Calculated properties

(11-20) AlInO3 surface (R3m), 4.9 Å film
functional: HSE06@PBE
IP: 7.36 eV

Cl2P2TiZr (Pm), 2D slab, 3 layers
functional: DFT-LDA
remark: doubtful
CBM depth below vacuum: 5.63 eV

(11-20) CuPt-ordered InP0.5As0.5 surface, 6.4 Å film
functional: PET-OMat-S (machine-learned potential)
surface energy σ: 0.53 J m⁻²

(11-20) ordered Hg0.8Zn0.2Se surface (R3m), 8.7 Å film
functional: revTPSS
CBM depth below vacuum: 4.65 eV

Al4GeO8 (C2/m)
functional: SevenNet-l3i5 (machine-learned potential)
V/N: 10.2 Å³/atom

Bi2MnTe4 (R-3m), 2D slab, 2 layers
functional: rSCAN
IP: 4.76 eV

Ga3NP2 (Cmc2_1)
functional: PW91
remark: doubtful: it includes the strain energy of another functional's geometry
formation energy per atom: -0.35 eV/atom

MgTiTa2O8 (P2), Ru substituting for Ta (6-fold site), 1 in 4
functional: DFT (PBEsol)
substitution energy E_sub: 7.43 eV

(001) HfSe2 surface (P2_1/c), 13.2 Å film
functional: DFT (PBE)
IP: 5.42 eV

Mo5W2, slab model of the (001) surface, about 10 Å thick ({411} on the underlying cubic axes), with Ta for the outermost Mo
functional: r2SCAN meta-GGA
average DOS within approximately ±0.2 eV of the Fermi level: 0.770 states/eV per atom

GaAlN2 (P3m1), (11-20) surface, 6.3 Å film
functional: DFT-LDA
IP: 6.15 eV

AlGa3GeO8 (Cm), neutral V_O center (site 4 of 8), 26-atom cell
functional: HSE06@PBE
calculated width of the largest electronic gap close to E_F: 3.629 eV
calculated electronic gap between occupied and empty levels: 3.629 eV

BiSSbTe2 (R3m)
functional: PET-OMAD-S+D3(BJ) (machine-learned potential)
V/N: 27.9 Å³/atom

Mo2C (Pbcn)
functional: optB88-vdW
average DOS within approximately ±0.4 eV of the Fermi level: 0.589 states/eV per atom

TiMoSi4 (F222), (110) surface, 8.0 Å film
functional: DFT-LDA
surface energy σ: 2.69 J m⁻²

Al2GaIn5P8 (Fmm2)
functional: revPBE+D3(BJ)
remark: doubtful: it includes the strain energy of another functional's geometry
enthalpy of mixing ΔH_mix from the I-42m end members In3AlP4 and Ga3AlP4: 9.729 meV per atom